Simulation summary

Within r2SCAN+rVV10, a surface Ti atom (bonded to 5 N, and to O of the adsorbate; 0.1 Å below the adsorbate-free surface's top heavy atom; one of 3 alike) beside intact adsorbed tricarbonyl(1,3-cyclohexadiene)ruthenium on clean (100)-oriented TiN surface (coverage = 0.86/nm2) is found to have a d_min(Ti–N) of 2.03 angstrom, a largest bond length d(Ti–N) of 2.12 angstrom and a Ti(surface)-O(adsorbate) bond distance of 2.45 angstrom.